First-principles data

compound; system; functional; remark; log10 of the vapor pressure in Pa at 25 °C; log10 of the vapor pressure in Pa at 150 °C; log10 of the vapor pressure in Pa at 200 °C; log10 of the vapor pressure in Pa at 250 °C; T_sub at a vapor pressure of 1 Torr [K]
solid Zn4(C4H10NO)3(OMe)(Me)4 (C4H10NO has SMILES CCN([O-])CC); molecular crystal, space group R3, 1 formula unit per primitive cell; rev-vdW-DF2; "this method missed its lab check on differences between like compounds; melting and decomposition are ignored; this method overstates metal-organics' vapor pressures, on average over tenfold; this functional's sublimation energies depend on the pseudopotentials"; -6.5; 0.7; 2.5; 3.9; 462